With one-shot HSE06 on r2SCAN+rVV10 orbitals and geometries, we obtain for a Pca2_1 HfO2 (001) slab in vacuum (6 cation layers) (polar c axis, 1×2 cell, 2 OH⁻ on the P+ face and 2 H⁺ on the P− face, 2 Nd_Hf + 1 V_O per 52 Å² cell, Nd in the outermost cation layer of the P+ face) (remark: not checked against measurements) a solution energy (taking up hexagonal Nd2O3 and giving off monoclinic HfO2) of -0.627 eV per Nd.